DFT results

luzonite Ga3AlAs4 [P-43m], Na on Al's site, an ordered alloy by DD-RSH-CAM -> emission width at 300 K (electron capture at charge -1) 0.27 eV
ferroelectric LiTaO3 [R3c], Cd_Li center by DD-RSH-CAM (remark: not converged with the cell's size; this method missed its lab check on levels) -> emission width at 300 K (hole capture at charge 0) 0.67 eV
cubic MgZn7Se8 [F-43m], Sc_Zn center, an ordered alloy, on the 4b site with 4 Se neighbours at a mean 2.47 Å by DD-RSH-CAM (remark: this method missed its lab check on levels) -> emission width at 300 K (hole capture at charge 0) 0.31 eV
cubic Mg3CdTe4 [P-43m], Pt_Cd center, an ordered alloy by DD-RSH-CAM -> emission width at 300 K (hole capture at charge -1) 0.31 eV
YAl3N4 [Cm], interstitial B, an ordered alloy by DD-RSH-CAM (remark: a lower state may be missing; the guest may have taken a host atom's site; a charge may not be stable; this method missed its lab check on levels) -> emission width at 300 K (hole capture at charge +2) 0.59 eV
zircon-type ZrSiO4, Au_Zr center by DD-RSH-CAM -> emission width at 300 K (electron capture at charge -1) 0.83 eV
cubic AlSb [F-43m], Cu_Al center by DD-RSH-CAM (remark: may be too deep; this method missed its lab check on levels) -> emission width at 300 K (electron capture at charge -1) 0.20 eV
zinc blende ZnS [F-43m], Sn_Zn center by DD-RSH-CAM (remark: a charge may not be stable) -> emission width at 300 K (hole capture at charge +1) 0.49 eV
cubic AlP, Pd_i center by DD-RSH-CAM (remark: a lower state may be missing; a charge may not be stable; this method missed its lab check on levels) -> emission width at 300 K (electron capture at charge +1) 0.28 eV
monoclinic As2Se3 [P21/c], interstitial Co by hybrid DFT (HSE06) (remark: a lower state may be missing; this method missed its lab check on levels) -> emission width at 300 K (electron capture at charge +2) 0.19 eV
MgZnSe2 [P-4m2], As on Zn's site, an ordered alloy by DD-RSH-CAM -> emission width at 300 K (hole capture at charge 0) 0.56 eV
alpha-BeO, Ti_i center by hybrid DFT (HSE06) (remark: a lower state may be missing; the guest may have taken a host atom's site; this method missed its lab check on levels) -> emission width at 300 K (hole capture at charge +1) 0.92 eV